Crystal  Symmetry  System  Method  Remark  Result
(001) scheelite lanthanum orthoniobate surface  -  5.9 Å film  PBE  -  electron affinity 2.62 eV
Cd<sub>2</sub>Cs<sub>2</sub>Se<sub>5</sub>TeY<sub>2</sub>  Amm2, No. 38  -  PET-OMat-S+D3(BJ) (machine-learned potential)  -  bulk modulus 23 GPa
Hg<sub>7</sub>Rb<sub>2</sub>  P-3m1, No. 164  -  PBEsol  -  density of states within about 0.4 eV of the Fermi level 0.360 states/eV per atom
ordered Si<sub>1.5</sub>Ge<sub>0.5</sub>C  Imm2, No. 44  -  LDA  doubtful: it includes the strain energy of another functional's geometry  formation energy 0.09 eV/atom